{"compound": "Pt at the Mo Σ3 (111) symmetric tilt GB with [1-10] tilt axis (bcc)", "system": "energetically preferred site, 0.69 nm² of boundary area per solute atom", "method": "r2SCAN meta-GGA", "shortest Pt-Mo distance from the solute [Å]": 2.80, "Bader partial charge of the Pt impurity atom [e]": -1.25, "Voronoi cell volume of the Pt solute [Å3]": 18.3}